Computed values

Q: What does HSE06+D3 give for In2Sb4Te9 in No. 8?
A: The mean spacing of the layers is 10.23 Å.